Simulation summary

Within a mean-field microkinetic model on optB88-vdW//rev-vdW-DF2 (worse than guessing on published processes), thermal ALD cycle MoOCl₃/purge/NH₃/purge/H₂/purge for Mo growth on Mo(110) (doses: 10 Pa for 2 s then 100 Pa for 10 s then 100 Pa for 10 s, with 5 s purges) (remark: this model missed its lab check; saturation is unsure, as dense layers rebuild the surface; no growth of Mo, with solid MoN favoured; that may be false, as this functional puts deposition too far uphill) is found to have a net number of Mo atoms deposited per unit area per cycle at 200 °C of 0.0058 atoms/nm² and a net number of Mo atoms deposited per unit area per cycle at 300 °C of 0.10 atoms/nm².